Task: estimate the r2SCAN with semicore states result for a Ga atom (bonded to 4 O at 1.83 to 1.84 Å) in a-InGaZnO (In:Ga:Zn = 1:2:1) (defect-free, quenched sample 6) (remark: such values missed their lab check; a learned potential made the glass).
Answer: gallium-71 quadrupolar coupling C_Q 17.7 MHz

Q: What does DFT-PBEsol give for P diffusion along the coincidence interface of Rh(111) with O-terminated α-quartz SiO2(0001) (matched at 13:4 surface cells, rotated by 13.9°, SiO2 strained by -1.5% and -1.5%) (remark: the same calculation in r2SCAN missed its lab check; an idealized interface; metastable, as the host can rebuild around the defect)?
A: The relative energy of the P interstitial or interstitialcy, referenced to the most stable P state there is 0.00 eV.

Task: estimate the r2SCAN+rVV10 on rev-vdW-DF2 geometries result for an ordered monolayer of the sulfonic acid C4H10O3S (R-SO3H → RSO3* + H*, R = butyl, H* on a surface anion) on unmodified GaN (10-10) surface (2.43 molecules per nm², 2 per cell) (remark: not checked against measurements).
Answer: energy change per molecule on reaction of the gas with the uncoated surface (negative if energy is released) -4.39 eV

Task: estimate the harmonic transition-state theory on r2SCAN+rVV10//rev-vdW-DF2 result for the reaction Ru(cyclo[CCHCHCHCHCH])(chd)* → Ru(chd)* + cyclo[CCHCHCHCHCH]* on Ru(0001) precovered with 7.5 CO per nm² (1.59 nm² cell, chd: 1,3-cyclohexadiene) (remark: the same calculation in rev-vdW-DF2 missed its lab check on clean surfaces' barriers; an adsorbate's ring lies on the surface, and has nearly left its metal).
Answer: log10 kf(200 °C) in s⁻¹ 6.9, log10 kf(300 °C) in s⁻¹ 7.9 and log10 kf(400 °C) in s⁻¹ 8.6

Q: What does transition-state theory on r2SCAN+rVV10 give for the reaction Zn-O + NH3 → Zn-NH2 + H-O of one molecule with one Zn-O bond in a-Zn2SiO4 (at one 3.35 Å bond picked for a low transition state, with the attacked Zn bonded to 3 O, and the leaving O to 1 Si and 2 Zn at angles of 65°, 113° and 139° to the bond) (remark: not checked against measurements; a learned potential made the glass; other bonds change too; the attacked bond doesn't fully break; no tunnelling or back reaction)?
A: The log10 prefactor (s⁻¹, incl. ZPE term, 25 °C) is 14.4, the log10 prefactor (s⁻¹, incl. ZPE term, 400 °C) is 13.5 and the log10 prefactor (s⁻¹, incl. ZPE term, 900 °C) is 13.2.

Q: What does hybrid DFT (HSE06) give for a Ge dangling bond (backed by three Si) with added Cl near the interface of SiO2 on relaxed Si0.75Ge0.25(001) (0.6 Å into the Si0.75Ge0.25 from interface 2) (remark: one site in one model; one charge is only metastable; a lower structure may be missing; this method missed its lab check)?
A: The ε(+2/0) − E_VBM, Si0.75Ge0.25 is -1.01 eV.

Task: estimate the RPBE//rev-vdW-DF2 result for the reaction Si2Cl6* → SiCl2SiCl3* + Cl* on Si-terminated PtSi(011) (axes b < a < c) precovered with 3.8 PF3 per nm² (1.58 nm² cell) (remark: the layer has a lower arrangement that the search missed; the surface itself rearranges; DFT didn't follow the whole path; the reactant is unbound in this method, so this means little).
Answer: Ea from the adsorbed reactant 2.74 eV

Q: What does r2SCAN+rVV10 give for polar orthorhombic (Pca21) Hf0.5Zr0.5O2 with Y on 9.38% of the cation sites and V on 9.38% of the cation sites (stress-free, one quasi-random Hf13Zr13Y3V3O64 cell, single domain, axis 1 the long one and 3 along the polarization as counted from fluorite) (remark: not checked against measurements; the polar phase is strongly distorted)?
A: The piezoelectric tensor component e31 is -3.21 C/m², the piezoelectric tensor component e32 is -2.72 C/m², the piezoelectric tensor component e15 is -0.96 C/m² and the piezoelectric tensor component e24 is 0.71 C/m².

Q: What does DFT (r2SCAN) give for N on B's site next to O on N's site in h-BN [P63/mmc] (at the measured lattice, charge +1, atom: N with 2 N at 1.32 Å, part of the defect)?
A: The ground-state Bader charge of N is 0.05 e.

Task: estimate the rev-vdW-DF2 result for the reaction Zr(CH3O)(MeCp)2(CH3)* → Zr(CH3O)(MeCp)2* + CH3* on Al-terminated D023-ZrAl3(110) (remark: this method missed its lab check).
Answer: Ea from the adsorbed reactant 0.44 eV and energy of the activated complex relative to the reactant in the gas phase -0.87 eV

Q: What does r2SCAN with HSE06 band edges give for the lithium interstitial in orthorhombic Ta2Bi2SrO9 [Cmc21, No. 36] (remark: a lower state may be missing)?
A: The most positive stable charge state is 1 e and the lowest thermodynamically stable charge state is 0.00 e.

Q: What does optB88-vdW on rev-vdW-DF2 geometries give for an ordered monolayer of the alcohol C8H18O (R-OH → RO* + ½ H2, R = octyl) on clean Rh(111) (5.36 molecules per nm², 1 per cell) (remark: this kind of calculation missed its lab check; such changes were mostly too negative; noisy by about 0.05 eV)?
A: The work function shift relative to the uncoated surface is -1.61 eV.

Q: What does DFT-PBEsol give for adsorbed C* on the (100) facet of TiN [Fm-3m, No. 225] (unreconstructed, with the step along [010], on the vicinal (501) surface with terraces 10.5 Å wide, one C per 8.4 Å of step, with C in the terrace's middle, bonded to 1 N of the terrace and 1 Ti of the terrace)?
A: The z − z(unrelaxed terrace) is 1.12 angstrom and the nearest C–N separation is 1.32 angstrom.

Task: estimate the ωB97X-D3(BJ) result for gaseous Ga(PH2)F2.
Answer: permanent electric dipole moment (μ) 3.04 D

Q: What does hybrid DFT (HSE06) give for a titanium atom occupying a hafnium lattice site paired with a sulfur atom occupying an oxygen lattice site in monoclinic HfO2 [P21/c, No. 14] (charge -1, spin 1/2, on the O site with 3 Hf at a mean 2.08 Å, about C1 symmetry, nucleus: Hf with 6 O at 2.04 to 2.29 Å and 1 S at 2.49 Å, 3.95 Å from the atom with the most spin)?
A: The atomic spin population (Voronoi partitioning) is 0.008 electrons and the integrated d spin density inside the atomic PAW sphere is 0.007 electrons.

Q: What does RPBE//r2SCAN+rVV10 give for the reaction Ti(NMe2)4 → Ti(NMe2)3* + NMe2* (dissociative adsorption) on clean Pd(111) (1.05 nm² cell) (remark: r2SCAN+rVV10 missed its lab check on barriers; crowded by its periodic images; its electronic state is in doubt; the saddle may be that of another motion)?
A: The surface reaction barrier from the adsorbed reactant, E_act is 0.71 eV, the transition-state energy relative to the separated reactants is 1.65 eV, the reverse reaction barrier is -0.07 eV and the ΔE‡_overall, largest rise from any state to a subsequent one is 1.72 eV.

Q: What does ωB97X-D3(BJ) give for the reactant complex of the gas-phase ligand exchange NbHCl4 + BH3 → NbH2Cl3 + BH2Cl (singlet)?
A: The ΔS(298 K, 1 bar) relative to separated reactants is -171.0 J/(mol K), the Nb–B distance for the extra bond between the two reactants is 2.22 angstrom, the bond order (Mayer) of the additional Nb···B bonding interaction between the reactants is 0.69, the Nb–H distance for the extra bond between the two reactants is 2.01 angstrom, the bond order (Mayer) of the additional Nb···H bonding interaction between the reactants is 0.29 and the H–B distance for the extra bond between the two reactants is 1.26 angstrom.

Task: estimate the DD-PBE0 on HSE06 geometries result for a calcium atom occupying a silicon lattice site in 4H-SiC [P63mc, No. 186] (4H polytype, charge +1, spin 3/2, on the quasi-cubic site of Si, about Cs symmetry, nucleus: Si with 4 C at 1.83 to 1.89 Å, 3.85 Å from the atom with the most spin, mean of 4 alike) (remark: a state with opposed spins is lower; the ground state is unsure; the isotropic part lacks core polarization).
Answer: ²⁹Si Fermi contact term 6.80 MHz and b(²⁹Si) (A∥ = a + 2b) -0.22 MHz

Q: What does G0W0@r2SCAN + r2SCAN relaxation energies give for the copper interstitial in SnZn2O4 [P4122, No. 91] (remark: a lower state may be missing; less sure for a partly filled d or f shell; the host's gap may be too narrow; not converged with the cell's size; not checked against measurements)?
A: The E(+2/+1) - E_VBM is 2.14 eV.

Task: estimate the LAK on r2SCAN geometries result for a Zn atom (bonded to 4 O; to 5 O without the defect; 2.56 Å from the defect) at an O vacancy holding two H (charge 0; as two H on metals; the missing O was bonded to 4 Zn; nearest metals Zn at 1.7 Å, Zn at 2.0 Å, Zn at 2.1 Å, Zn at 2.6 Å and In at 3.1 Å) in a-In-Zn-O (cation ratio In:Zn = 1:5) (remark: such values missed their lab check; a learned potential made the glass).
Answer: ⁶⁷Zn quadrupolar coupling constant C_Q -25.5 MHz

Task: estimate the DFT (r2SCAN) result for an O atom (bonded to 3 In; 3.98 Å from the defect) at an O vacancy holding one H (charge +1; as H on metal; the missing O was bonded to 3 In and 1 Zn; nearest metals In at 2.2 Å, In at 2.3 Å, Zn at 2.7 Å, In at 2.7 Å and Zn at 3.6 Å) in a-InGaZnO (In:Ga:Zn = 10:1:1) (remark: not checked against measurements; a learned potential made the glass; without the cell's charged background, about 0.2 eV higher per unit of positive charge; with the core hole its sign may differ).
Answer: initial-state O 1s core-level binding energy shift relative to the O average in the defect-free film -0.04 eV and initial-state ΔBE(O 1s) vs. the same atom without the defect 0.00 eV

Q: What does r2SCAN ΔSCF give for a germanium atom occupying an yttrium lattice site paired with a fluorine atom occupying an oxygen lattice site in cubic Y2O3 (charge 0, on the Y site with 6 O at 2.28 Å, atom: Ge with 3 O at 1.95 to 2.04 Å, part of the defect) (remark: such values missed their lab check)?
A: The Ge 2p binding energy minus that of germanium substituting for yttrium in charge state +1 is -1.49 eV, the Ge 2p initial-state CLS vs. Ge_Y (q = +1) is -1.40 eV and the final-state relaxation contribution to the Ge 2p BE shift (reference: Ge on the Y sublattice at charge +1) is -0.09 eV.

Q: What does r2SCAN ΔSCF on HSE06 geometries give for an O atom (bonded to 3 Al at 1.76 to 1.84 Å; 4.5 Å from the defect's centre; 2.4 Å into the amorphous Al2O3 from the interface) at an O vacancy (charge +2; 4.3 Å into the amorphous Al2O3 from the interface) in a stack of Al2O3 on (001)-oriented Si (remark: atoms' shifts narrowly missed their lab check; one small model of the interface; includes a wider rearrangement of the stack; an unsure alignment)?
A: The O 1s chemical shift from the average binding energy in the bulk-like region of the amorphous Al2O3 in the absence of the defect is 0.58 eV.

Q: What does HISS give for a substitutional zinc atom paired with a substitutional sulfur atom in Si (net spin 1 μB at charge +1 and 0 μB at charge 0) (remark: such values missed their lab check)?
A: The free-to-bound emission linewidth at 0 K (electron capture in charge state +1) is 0.18 eV.